DFT results

Co2HfGa (P4/mmm, no. 123), +1.5% biaxial strain in the (001) plane
functional: r²SCAN
remark: without LO-TO splitting
top optical phonon: 232 cm⁻¹

CaPt3P (I4mm, no. 107)
functional: r²SCAN
volume: 17 Å³ per atom